DFT results

crystal & symmetry & system & theory & average nearest-neighbor distance around Ca (CN = 8) [Å] \\
\hline
orthorhombic ordered Ba$_{0.5}$Ca$_{0.5}$Mg$_{2}$Sb$_{2}$ & Cmmm & superlattice, 1/1 stacking & r²SCAN & 3.695 \\